First-principles data

Within ωB97M-V/SMD//B3LYP-D4, the first-order saddle point in the aqueous H3O⁺ acid hydrolysis of the W-O bond of the WO2(OH)-OWO2OH cluster modelling WO3 (2 further explicit waters, etchant at 1 mol/L, hydrolysis; at this point: W-O breaks) is found to have a W-O Wiberg bond order (bond to the leaving group) of 0.04, an intrinsic atomic orbital charge on the central W of 2.16 e and an intrinsic atomic orbital charge on the leaving O of -0.67 e.